With PBE, we obtain for In2ScLaO6 (space group P-6m2) a calculated E_gap of 1.2 eV.
Calculations on Ag5CuBi2 (space group Pmm2) with MACE-MPA-0 (machine-learned potential) yield an atomic volume of 21 A^3/atom.